## elementary step Ti(N(CH₃)₂)(NH)* + H* → Ti(NH)* + HN(CH₃)₂* over TiN(100) with mixed N/Ti termination
rev-vdW-DF2 results
remark: the saddle is only one stage's, and another may be higher; DFT didn't follow the whole path
Ti-N bond length in the transition state (breaking bond): 3.61 Å
dTS(N-H), forming bond: 1.02 Å
imaginary frequency of the transition state (magnitude, rigid slab): 62 cm⁻¹
Q_ads^TS (Bader, net): 0.01 e
ZPE correction to the forward barrier: 0.12 eV

## the aqueous equilibrium [Ga(H2O)6]³⁺ + C4H4O4²⁻ ⇌ [Ga(C4H4O4)(H2O)5]⁺ + H2O, ligand, in any protonation state: succinate
ωB97M-V/SMD//B3LYP-D4 with no outer waters results
remark: this method missed its lab check; the method's mean absolute error on like measurements is 8.1 log units
lg K for complex formation at 25 °C: 22.2
standard reaction Gibbs energy at 25 °C: -126.7 kJ/mol

## cubic CoSi (P2₁3, cubic), W dopant on a Co site
DFT-PBEsol results
remark: not checked against measurements
defect formation energy relative to the lowest-energy W site at the Co-rich limit where a native defect becomes spontaneous: 2.48 eV
defect formation energy relative to the lowest-energy W site at the Si-rich limit where a native defect becomes spontaneous: 0.00 eV
formation energy relative to the most stable W site, at the midpoint of the chemical potential range: 0.44 eV

## cubic RuSi(110) surface (Pm3̄m, cubic)
rev-vdW-DF2 results
remark: not checked against measurements
specific surface energy: 1.86 J/m2

## rubidium–molybdenum neutral-atom pair in isolation, lowest electronic state found
scalar-relativistic r2SCAN results
highest occupied one-electron energy level at an internuclear separation of 1.4 Å: -3.57 eV
highest occupied one-electron energy level at an internuclear separation of 1.5 Å: -3.06 eV
highest occupied one-electron energy level at an internuclear separation of 1.6 Å: -2.97 eV
highest occupied one-electron energy level at an internuclear separation of 1.8 Å: -2.73 eV
highest occupied one-electron energy level at an internuclear separation of 2 Å: -3.13 eV
highest occupied one-electron energy level at an internuclear separation of 2.2 Å: -3.16 eV

## CHCCCH(ads) → CHCCC(ads) + H(ads) on the Mo(321) surface
optB88-vdW//rev-vdW-DF2 results
remark: the same calculation in rev-vdW-DF2 missed its lab check
intrinsic activation energy of the surface step, from the adsorbed reactant: 0.77 eV
ETS relative to the gas-phase reactant: -4.61 eV

## gas-phase reaction ReF3 → ReF2 + F
PBE0-D3(BJ) results
Re-L bond length in the reactant (L = leaving ligand, bound through F): 1.811 Å
total Wiberg-Mayer bond order to the leaving ligand: 0.88
relaxed force constant of the breaking bond: 544 N/m
sum of Bader atomic charges over the leaving ligand in the reactant: -0.60 e
electronic bond dissociation energy without fragment relaxation: 544 kJ/mol

## am-Ga₂O₃, O atom (bonded to 3 Ga; 3.97 Å from the defect) at an O vacancy holding two H (charge 0; as two H on metals; the missing O was bonded to 3 Ga; nearest metals Ga at 1.7 Å, Ga at 1.9 Å, Ga at 2.1 Å, Ga at 2.9 Å and Ga at 3.2 Å)
DFT-r2SCAN results
remark: such values missed their lab check; a learned potential made the glass
¹⁷O NMR quadrupolar coupling parameter C_Q: 6.03 MHz
η (EFG): 0.21

## aqueous-phase reaction between HF and Ti(OH)₃(OSi(OH)₃) producing Si(OH)₄ and TiF(OH)₃, undissociated molecules at 1 mol/L in pure water, no explicit solvent
DLPNO-CCSD(T)/CBS//B3LYP-D4 plus ωB97M-V/SMD solvation results
remark: checked against only a few measurements; the continuum hydrates HF too weakly
ΔG of reaction (25 °C): -35.7 kJ/mol

## CH₃NHCH(ads) → CH₃NHC(ads) + H(ads) on the W(110) surface
RPBE//rev-vdW-DF2 results
intrinsic activation energy of the surface step, from the adsorbed reactant: 0.30 eV

## cobalt–bismuth neutral-atom pair in isolation, lowest electronic state found, spin-unrestricted
scalar-relativistic CCSD(T) results
remark: unlike r2SCAN's
excess of α over β electrons at an interatomic distance of 1 Å: 0.00
excess of α over β electrons at an interatomic distance of 1.5 Å: 0.00
excess of α over β electrons at an interatomic distance of 2.2 Å: 2

## bare amorphous Al2O3, surface Al atom (bonded to 4 O, and to Cl of the adsorbate; 1.0 Å below the adsorbate-free surface's top heavy atom) beside reacted HfCl4 (split into Cl3Hf (on Al and O) and Cl (on Al)), coverage 0.90 per nm²
HSE06 ΔSCF on r2SCAN+rVV10 geometries results
remark: its lab check passed, but had no case like this; one small patch, and a learned potential made the glass; its calibration, in a metal, may not carry over; other products may be lower
Al 2p3/2 core-level binding energy (CLBE, from the surface's pre-adsorption vacuum level, aligned to one measured peak): 80.32 eV

## amorphous silicon nitride with 20 at.% incorporated H (SiN:H, simulated as Si₄₄N₆₂H₂₆), one NO molecule, at one cell's lowest site, centred 2.97 Å from the nearest atom of the undisturbed glass, closest contact N to H 2.44 Å
r2SCAN on r2SCAN+rVV10 geometries results
remark: not checked against measurements; the glass is a bond-switching model; the search can miss sites where the gas takes an electron or reacts; a lower site may be missing
dissolution energy (referenced to the free gas, negative if favorable): -0.21 eV

## gaseous BBr2⁻, anion of: boron dibromide
ωB97M-V//ωB97X-D3(BJ) results
spin degeneracy of the electronic ground state: 1

## gas-phase dissociation BMeCl → BCl + CH3
ωB97M-V//ωB97X-D3(BJ) results
remark: not checked against measurements
bond dissociation energy (BDE) at 0 K: 2.70 eV

## appearance of O⁺ from gaseous RuO₂I₂ under electron impact (co-products: RuOI₂ + 2 e⁻)
ωB97M-V//ωB97X-D3(BJ) results
remark: not checked against measurements; a ground state's spin is unsure
thermochemical threshold at 0 K: 17.60 eV

## HF on 1 ML H-capped 4H-SiC(0001) (one H atop each top Si), coverage 1.02 per nm², intact
HSE06-D3//r2SCAN+rVV10 results
remark: not checked against measurements
adsorption energy E_ads (negative = exothermic): -0.12 eV

## perovskite (SrTiO₃)_4 cell with In occupying 1 and Nb occupying 1 of the Ti positions, lowest arrangement found, stress-free, space group P1
DFT-PBEsol results
remark: not checked against measurements
lowest zone-center optical phonon frequency of the 20-atom cell without LO-TO splitting: 34 cm⁻¹
max. optical phonon freq. at Γ (20-atom cell, no NAC): 806 cm⁻¹

## an extra O atom in amorphous Ta50Si20N30, mean over cells, without zero-point energy
RPBE on rescaled r2SCAN geometries results
remark: not checked against measurements; the glass itself settled at a site, which makes this unsure; a learned potential made the glass
solution energy E_sol at the lowest-energy site (per atom, referenced to triplet O₂ gas): -2.76 eV

## gas-phase reaction Al(dmap)(CH3)2 → Al(CH3N(CH2)CH2CH(CH3)O)(CH3) + CH4, dmap: 1-dimethylamino-2-propoxide
ωB97M(2)//PBE0-D3(BJ) results
remark: the same calculation in ωB97M-V missed its lab check on main-group barriers
ΔH‡ at 298 K for one step: 250.8 kJ/mol

## Si replacing Sc at the Σ3 (112) symmetric tilt boundary about [11̄0] in Cu3Au-type Al₃Sc, one solute atom per 1.64 nm²
DFT-PBEsol results
remark: not checked against measurements; the cut leaves faces that lie above the crystal's plain ones
Rice-Wang change in cleavage work per impurity atom (negative when embrittling), impurity at its minimum-energy site on either cleaved surface: -0.98 eV

## In-Ga-Zn oxide (amorphous, 1:3:6 metal atomic ratio), Zn atom (bonded to 4 O at 1.93 to 2.11 Å), defect-free, quenched sample 3
DFT-r2SCAN results
remark: such values missed their lab check; a learned potential made the glass
electric quadrupole interaction constant C_Q(⁶⁷Zn): 21.4 MHz
η (EFG): 0.35

## amorphous InGaZnO4 of low density (5.53 g/cm³), Ga atom (bonded to 4 O; 2.50 Å from the defect) at interstitial H (charge +1; as a hydroxyl; nearest metals Zn at 2.3 Å, Ga at 2.5 Å, In at 2.6 Å, Zn at 2.8 Å and In at 2.9 Å)
HSE06 on r2SCAN geometries results
remark: such values missed their lab check; a learned potential made the glass
⁷¹Ga C_Q: 7.3 MHz

## Ga-Zn-O in the amorphous phase (Ga:Zn at. ratio 1:1), Zn atom (bonded to 4 O; 2.57 Å from the defect) at interstitial H (charge +1; as a hydroxyl; nearest metals Ga at 2.4 Å, Ga at 2.6 Å, Zn at 2.6 Å, Zn at 2.6 Å and Zn at 2.6 Å)
DFT-r2SCAN results
remark: such values missed their lab check; a learned potential made the glass; includes a lasting rearrangement of the glass
electric quadrupole interaction constant C_Q(⁶⁷Zn): 30.0 MHz
η (EFG): 0.18